Computed values

Calculations on interstitial H near the interface of Al2O3 on In-terminated InAs(001) (0.1 Å into the amorphous Al2O3 from interface 2, the lower cation-terminated (001) face of InAs against Al2O3, bonded to 1 O at charge +1, bonded to 1 O at charge -1) with TASK (remark: one site in one model; shallow levels aren't counted; includes a wider rearrangement of the stack) yield a stable charge across the gap of InAs of 1 e.

With TASK, we obtain for H interstitial near the interface between HfO2 and In-terminated InAs(001) (1.8 Å into the InAs from interface 1, the upper cation-terminated (001) face of InAs against HfO2, bonded to 1 O at charge +1, bonded to 1 In at charge -1) (remark: one site in one model; shallow levels aren't counted; its depth differs with its charge) a stable charge across the gap of InAs of 1 e.